Calculated properties

Calculations on a monoclinic ZnBeTe2(010) slab [Cm] (4.1-Å-thick slab) with HSE yield a calculated minimum direct band gap of 3.525 eV.